When Fe4ZrP2 in P4_2/mnm, tetragonal is calculated with r²SCAN+rVV10, the largest atomic magnetic moment is 2.44 μB, the μ_0M_s is 1.21 T, the spin polarization ratio at the Fermi energy (absolute value) is 42 % and the E(lowest non-FM order) − E(FM) is 41 meV per magnetic atom.
We ran DFT-r2SCAN on Rh3VTi2As3 in Imm2, orthorhombic (remark: the magnetic order is undecided) and found that its magnetic moment per atom is 0.11 μB per atom.
When Rh2NiMgB in P4/mbm, tetragonal (double counting: fixed, kelvin: 300) is calculated with PBEsol+DMFT at 300 K with a fixed double counting, the magnetic-ion character at the poorer band edge in DMFT, set to 0 if gapless or if a wide band determines the gap is 0.0 %.
When CrGeO4 in I41md is calculated with r²SCAN+U, the crystallographic density D_x is 5.56 g/cc and the DOS at the Fermi level is 0.04 per eV per atom.
We ran DFT-r2SCAN on AlPtLa in P2_1/m, monoclinic and found that its heat of formation is -1.11 eV/atom.
When CsScS4H4 in I-4, tetragonal is calculated with derived from G0W0 with the Bethe-Salpeter equation (from r²SCAN), the theoretical absolute offset of the optical energy gap from 4.4 eV is 0.07 eV.
We ran DFT-r2SCAN on Ti2ScLiO6 in Pmc2_1, orthorhombic and found that its magnetic moment per atom is 0.00 μB per atom.
We ran DFT-r2SCAN on BiZrSc in I4/mmm, tetragonal and found that its crystallographic density D_x is 8.04 g/cc, its cohesive energy E_c is 4.44 eV/atom and its DOS at the Fermi level is 0.739 per eV per atom.
We ran r²SCAN+U on HfMnF6 in Cmcm, orthorhombic and found that its crystallographic density D_x is 3.79 g/cc. Experimentally, HfMnF6 (Fm-3m) has a density of 4.25 g/cm³ (X-ray density, X-ray powder diffraction).
When Fe7MnC in I-4m2, tetragonal is calculated with DFT-r2SCAN, the crystallographic density D_x is 7.47 g/cc, the formation energy with respect to competing phases is 110 meV atom⁻¹, the cohesive energy E_c is 4.74 eV/atom and the DOS at the Fermi level is 0.68 per eV per atom.
We ran GW (G0W0 from r²SCAN) on Cd2Ba3O3Se2 in R3m, rhombohedral (start: r²SCAN) and found that its theoretical band gap E_g is 3.26 eV.
We ran PBEsol+DMFT at 600 K, paramagnetic on FeO2H in P31m, trigonal (double counting: following, kelvin: 600) and found that its DMFT gap in the paramagnetic phase is 4.1 eV, its maximum single-axis long-lived local moment of the paramagnetic phase from DMFT is 4.7 μB and its largest instantaneous local magnetic moment along one axis from DMFT is 4.75 μB.
When rutile ZnF2 in P42/mnm is calculated with DFT-r2SCAN, the crystallographic density D_x is 4.96 g/cc and the cohesive energy E_c is 3.67 eV/atom. As measured, it has a density of 4.95 g/cm³ (tetragonal) and a cohesive energy of 244.8 kcal/mol (298 K, atomization enthalpy).
When IrSn2AgS6 in C2/m, monoclinic is calculated with DFT-HSE06, the theoretical direct gap E_g^dir is 1.41 eV.
When Al3LuLa2 in P6_3/mmc, hexagonal is calculated with DFT-r2SCAN, the heat of formation is -0.44 eV/atom.
We ran DFT-PBE on Mg2NBr in Pna21 and found that its theoretical direct gap E_g^dir is 1.98 eV.